transition-state theory on r²SCAN+rVV10 run on amorphous SiO2 with 4.1 OH per nm², reaction Ru(tmm)(CO)3 → Ru(tmm)(CO)2* + CO (Ru(tmm)(CO)3 = tricarbonyl(trimethylenemethane)ruthenium) at a full inhibitor layer of methanesulfonic acid (bound by MeSO3H + OH* → CH3SO3* + H2O; 3.4 per nm²), 1.45 nm² cell, gas at 10 Pa (remark: not checked against measurements; from a constrained structure, not a true saddle; one patch of a glass that a learned potential made; the constraint may raise the top; the slab has a lower form; with estimated vibrations) finished: log10 of the forward prefactor in s⁻¹ at 250 °C, with the adsorbed state as the initial state = 11.9, log10(k/s⁻¹) from the adsorbed state at 250 °C = -18.9
transition-state theory on r²SCAN+rVV10 run on Ru (0001), bare, reaction [C2H3O2]* + Ru(EtCp)(dmpd) → dmpd* + [C2H3O2]Ru(EtCp)* (Ru(EtCp)(dmpd) = (2,4-dimethylpentadienyl)(ethylcyclopentadienyl)ruthenium) at a full inhibitor layer of acetic acid (bound by AcOH → C2H3O2* + ½ H2; 7.6 per nm²), 10 Pa gas pressure, 1.57 nm² cell (remark: not checked against measurements; a surface atom is drawn up, over an unknown barrier; from a constrained structure, not a true saddle; with estimated vibrations) finished: log10 of the forward prefactor in s⁻¹ at 250 °C, with the adsorbed state as the initial state = 14.0, log10(k/s⁻¹) from the adsorbed state at 250 °C = -65.5
transition-state theory on r²SCAN+rVV10 run on β-Si3N4(0001) with 6.0 OH/nm² and 6.0 NH/nm², reaction O-H* + Hf(MeCp)2Me(OMe) → O-Hf(MeCp)2Me* + MeOH (Hf(MeCp)2Me(OMe) = methoxo(methyl)bis(methylcyclopentadienyl)hafnium), 10 Pa gas pressure, 1.50 nm² cell (remark: this method missed its lab check on sticking probabilities; the slab has a lower form) finished: log10 of the forward prefactor in s⁻¹ at 250 °C, with the adsorbed state as the initial state = 11.0, log10(k/s⁻¹) from the adsorbed state at 250 °C = 3.4
transition-state theory on r²SCAN+rVV10 run on a-Al2O3 (7.2 OH/nm²), reaction O-[C3H9Si]* + MoO2Cl2 → O-MoO2Cl* + [C3H9Si]Cl at a full inhibitor layer of chlorotrimethylsilane (bound by SiMe3Cl + H* → SiC3H9* + HCl; 2.7 per nm²), less one molecule per cell,, 10 Pa gas pressure, 1.11 nm² cell (remark: not checked against measurements; one patch of a glass that a learned potential made; the slab has a lower form; with estimated vibrations) finished: log10 of the forward prefactor in s⁻¹ at 400 °C, with the adsorbed state as the initial state = 12.2, log10(k/s⁻¹) from the adsorbed state at 400 °C = 1.2
transition-state theory on r²SCAN+rVV10 run on Mo (110), bare, reaction MoO2(acac)2 → MoO(acac)2* + O* (MoO2(acac)2 = bis(acetylacetonato)dioxomolybdenum) at a full inhibitor layer of butanethiol (bound by BuSH → C4H9S* + ½ H2; 5.9 per nm²), less one molecule per cell,, 10 Pa gas pressure, 1.54 nm² cell (remark: not checked against measurements; from a constrained structure, not a true saddle; the inhibitors move aside, over an unknown barrier; the top may be a constrained point on the way into the layer; with estimated vibrations) finished: log10 of the forward prefactor in s⁻¹ at 250 °C, with the adsorbed state as the initial state = 12.1, log10(k/s⁻¹) from the adsorbed state at 250 °C = -11.7
transition-state theory on r²SCAN+rVV10 run on W (110), bare, reaction HfCp(NMe2)3 → C11H22HfN3* + H* (by C-H scission; HfCp(NMe2)3 = (cyclopentadienyl)tris(dimethylamido)hafnium) at a full inhibitor layer of thiophene (bound by thiophene → C4H4S*; 2.7 per nm²), less one molecule per cell,, 10 Pa gas pressure, 1.48 nm² cell (remark: not checked against measurements; from a constrained structure, not a true saddle; the true top may be higher; with estimated vibrations) finished: log10 of the forward prefactor in s⁻¹ at 250 °C, with the adsorbed state as the initial state = 8.2, log10(k/s⁻¹) from the adsorbed state at 250 °C = 8.7, log10 kr (reverse reaction, kr in s⁻¹) at 250 °C = 1.2, base-10 logarithm of the reactive sticking coefficient, 250 °C = -1.1
transition-state theory on r²SCAN+rVV10 run on bare Cu(111), reaction HfCp(NMe2)3 → Hf(C5H5)(NMe2)2* + NMe2* (HfCp(NMe2)3 = (cyclopentadienyl)tris(dimethylamido)hafnium) at a full inhibitor layer of trichloro(propyl)silane (bound by Si(nPr)Cl3 → SiC3H7Cl2* + Cl*; 2.0 per nm²), 1.48 nm² cell, gas at 10 Pa (remark: not checked against measurements; an unconfirmed saddle; the inhibitors move aside, over an unknown barrier; with estimated vibrations) finished: log10 of the forward prefactor in s⁻¹ at 250 °C, with the adsorbed state as the initial state = 9.8, log10(k/s⁻¹) from the adsorbed state at 250 °C = -6.2
transition-state theory on r²SCAN+rVV10 run on amorphous HfO2 with 6.7 OH per nm², reaction OH* + PhSH → SPh* + H2O (PhSH = benzenethiol), 1.19 nm² cell, gas at 10 Pa (remark: this method missed its lab check on sticking probabilities; an approximate top, which may be no true saddle; one patch of a glass that a learned potential made; with estimated vibrations) finished: log10 of the forward prefactor in s⁻¹ at 250 °C, with the adsorbed state as the initial state = 12.1, log10(k/s⁻¹) from the adsorbed state at 250 °C = 12.0